Simulation summary

Q: What does r²SCAN+D3(BJ) give for AlSe (R-3m)?
A: The V/N is 24.9 A^3/atom.

Q: What does rev-vdW-DF2 give for the Ta-Pt-Al compound Ta₂PtAl₃ (No. 194)?
A: The V/N is 15.5 A^3/atom.

Q: What does PET-MAD-S 1.6 (machine-learned potential) give for Na2BeGeSeS3 (P1)?
A: The V/N is 21.5 A^3/atom.

Q: What does r2SCAN give for Ge₃Si₆C (No. 8) (+3% uniaxial strain along [001])?
A: The V/N is 19.2 A^3/atom.